Calculated properties

Bi2Ge3S6 in No. 160; G0W0@r2SCAN; narrowing of the bands at the Fermi level by G0W0 from r2SCAN: -9 %; occupied bandwidth by G0W0 from r2SCAN: 9.15 eV; quasiparticle weight Z at the Fermi level by G0W0 from r2SCAN: 0.701
perovskite SrVO3; G0W0@r2SCAN; narrowing of the bands at the Fermi level by G0W0 from r2SCAN: 11 %; occupied bandwidth by G0W0 from r2SCAN: 1.30 eV; quasiparticle weight Z at the Fermi level by G0W0 from r2SCAN: 0.509
Bi2In3S7 (bismuth indium sulfide) in No. 36; G0W0@r2SCAN; narrowing of the bands at the Fermi level by G0W0 from r2SCAN: -6 %; occupied bandwidth by G0W0 from r2SCAN: 0.80 eV; quasiparticle weight Z at the Fermi level by G0W0 from r2SCAN: 0.683
TaSe in R-3m; G0W0@r2SCAN; narrowing of the bands at the Fermi level by G0W0 from r2SCAN: -5 %; occupied bandwidth by G0W0 from r2SCAN: 7.24 eV; quasiparticle weight Z at the Fermi level by G0W0 from r2SCAN: 0.687
Zr2SnC MAX phase; G0W0@r2SCAN; narrowing of the bands at the Fermi level by G0W0 from r2SCAN: 0.00 %; occupied bandwidth by G0W0 from r2SCAN: 5.78 eV; quasiparticle weight Z at the Fermi level by G0W0 from r2SCAN: 0.74
BaAlGe (barium aluminum germanide) in No. 187; G0W0@r2SCAN; narrowing of the bands at the Fermi level by G0W0 from r2SCAN: 1 %; occupied bandwidth by G0W0 from r2SCAN: 0.75 eV; quasiparticle weight Z at the Fermi level by G0W0 from r2SCAN: 0.684
Ta2Te3 (tantalum telluride) in No. 12; G0W0@r2SCAN; narrowing of the bands at the Fermi level by G0W0 from r2SCAN: -2 %; occupied bandwidth by G0W0 from r2SCAN: 6.59 eV; quasiparticle weight Z at the Fermi level by G0W0 from r2SCAN: 0.686
Rb2HgAsBr6 in No. 225; G0W0@r2SCAN; narrowing of the bands at the Fermi level by G0W0 from r2SCAN: -4 %; occupied bandwidth by G0W0 from r2SCAN: 7.49 eV; quasiparticle weight Z at the Fermi level by G0W0 from r2SCAN: 0.684
TlSe-type InGaTe2; G0W0@r2SCAN; narrowing of the bands at the Fermi level by G0W0 from r2SCAN: -21 %; occupied bandwidth by G0W0 from r2SCAN: 7.39 eV; quasiparticle weight Z at the Fermi level by G0W0 from r2SCAN: 0.756
GaZr4Se8 (gallium zirconium selenide) in No. 216; G0W0@r2SCAN; narrowing of the bands at the Fermi level by G0W0 from r2SCAN: -3 %; occupied bandwidth by G0W0 from r2SCAN: 6.29 eV; quasiparticle weight Z at the Fermi level by G0W0 from r2SCAN: 0.635
K2BaBi3O9 in P-3m1; G0W0@r2SCAN; narrowing of the bands at the Fermi level by G0W0 from r2SCAN: -11 %; occupied bandwidth by G0W0 from r2SCAN: 14.42 eV; quasiparticle weight Z at the Fermi level by G0W0 from r2SCAN: 0.656
Sr4Nb3O10 (strontium niobium oxide) in No. 139; G0W0@r2SCAN; narrowing of the bands at the Fermi level by G0W0 from r2SCAN: 5 %; occupied bandwidth by G0W0 from r2SCAN: 1.28 eV; quasiparticle weight Z at the Fermi level by G0W0 from r2SCAN: 0.616
Sb3Se4 in C2/m; G0W0@r2SCAN; narrowing of the bands at the Fermi level by G0W0 from r2SCAN: -5 %; occupied bandwidth by G0W0 from r2SCAN: 6.62 eV; quasiparticle weight Z at the Fermi level by G0W0 from r2SCAN: 0.72
In3Te2 (indium telluride) in No. 166; G0W0@r2SCAN; narrowing of the bands at the Fermi level by G0W0 from r2SCAN: -2 %; occupied bandwidth by G0W0 from r2SCAN: 7.39 eV; quasiparticle weight Z at the Fermi level by G0W0 from r2SCAN: 0.714
m-TaS3; G0W0@r2SCAN; narrowing of the bands at the Fermi level by G0W0 from r2SCAN: -9 %; occupied bandwidth by G0W0 from r2SCAN: 8.04 eV; quasiparticle weight Z at the Fermi level by G0W0 from r2SCAN: 0.657
Ba3Ge2N2 in No. 11; G0W0@r2SCAN; narrowing of the bands at the Fermi level by G0W0 from r2SCAN: -4 %; occupied bandwidth by G0W0 from r2SCAN: 3.77 eV; quasiparticle weight Z at the Fermi level by G0W0 from r2SCAN: 0.65
Sr4LaTi5O15 (strontium lanthanum titanium oxide) in No. 12; G0W0@r2SCAN; narrowing of the bands at the Fermi level by G0W0 from r2SCAN: 3 %; occupied bandwidth by G0W0 from r2SCAN: 0.29 eV; quasiparticle weight Z at the Fermi level by G0W0 from r2SCAN: 0.555
KBaTa2O6 in Fm-3m; G0W0@r2SCAN; narrowing of the bands at the Fermi level by G0W0 from r2SCAN: 5 %; occupied bandwidth by G0W0 from r2SCAN: 0.72 eV; quasiparticle weight Z at the Fermi level by G0W0 from r2SCAN: 0.66
KNb4O4F2 in No. 123; G0W0@r2SCAN; narrowing of the bands at the Fermi level by G0W0 from r2SCAN: -1 %; occupied bandwidth by G0W0 from r2SCAN: 8.93 eV; quasiparticle weight Z at the Fermi level by G0W0 from r2SCAN: 0.64
TlSn2Te3 in Immm; G0W0@r2SCAN; narrowing of the bands at the Fermi level by G0W0 from r2SCAN: 0.00 %; occupied bandwidth by G0W0 from r2SCAN: 7.84 eV; quasiparticle weight Z at the Fermi level by G0W0 from r2SCAN: 0.727
KSr3Nb4O12 (potassium strontium niobium oxide) in No. 229; G0W0@r2SCAN; narrowing of the bands at the Fermi level by G0W0 from r2SCAN: 7 %; occupied bandwidth by G0W0 from r2SCAN: 0.90 eV; quasiparticle weight Z at the Fermi level by G0W0 from r2SCAN: 0.627
KBaZn4As4 in P4/mmm; G0W0@r2SCAN; narrowing of the bands at the Fermi level by G0W0 from r2SCAN: -4 %; occupied bandwidth by G0W0 from r2SCAN: 5.26 eV; quasiparticle weight Z at the Fermi level by G0W0 from r2SCAN: 0.671
Bi4SeS2 in No. 166; G0W0@r2SCAN; narrowing of the bands at the Fermi level by G0W0 from r2SCAN: -6 %; occupied bandwidth by G0W0 from r2SCAN: 6.28 eV; quasiparticle weight Z at the Fermi level by G0W0 from r2SCAN: 0.724
ZrS in P4/nmm; G0W0@r2SCAN; narrowing of the bands at the Fermi level by G0W0 from r2SCAN: 2 %; occupied bandwidth by G0W0 from r2SCAN: 7.96 eV; quasiparticle weight Z at the Fermi level by G0W0 from r2SCAN: 0.702